Simulation summary

crystal, symmetry, functional, energy of mixing from InGa5As6 and InAl5As6 in the P3m1 structure [meV/atom]
Al3As6Ga2In, "P3m1, No. 156", PET-MAD-S 1.6+D3(BJ) (machine-learned potential), 0.661